According to HSE06@PBE, a (110)-oriented film of InSb (approximately 12 Å thick, with Bi on the outermost Sb sites) has a conduction band minimum below the vacuum level of 3.44 eV.
At the PW91 level, m-HfO2(001) surface (10.3-Å-thick slab) shows a conduction band minimum below the vacuum level of 3.13 eV. In experiments on HfO2 (phase not stated), the electron affinity is 2.7 eV.
At the PBE level, wurtzite InN(11-20) surface (space group P63mc, No. 186) (9.0-Å-thick slab) shows a conduction band minimum below the vacuum level of 4.96 eV. In the lab, InN (P63mc) shows an electron affinity of 5.8 eV (approximate).
According to r²SCAN+rVV10, a two-dimensional structure of ordered AlTe0.5Se0.5 (space group R3m, No. 160) (2-layer stack) (remark: doubtful) has a conduction band minimum below the vacuum level of 3.74 eV.